| crystal | space group | method | remark | energy of mixing ΔE_mix (reference states: ScSeO3F and ScSeO3Cl, both in space group P-1) [meV/atom] |
|---|---|---|---|---|
| Sc2Se2O6ClF | Pm | SevenNet-l3i5 (machine-learned potential) | doubtful: the cell and its end members may not have kept one structure | 40.37 |